1. W (110), bare, reaction [C2H5S]* + HfCl4 → Cl* + [C2H5S]HfCl3 at a full inhibitor layer of ethanethiol (bound by EtSH → C2H5S* + ½ H2; 6.1 per nm²), 1.48 nm² surface unit cell: optB88-vdW//r2SCAN+rVV10 (remark: not checked against measurements; from a constrained structure, not a true saddle; the top may be a constrained point on the way into the layer) apparent barrier (transition state vs. separated reactants) 1.74 eV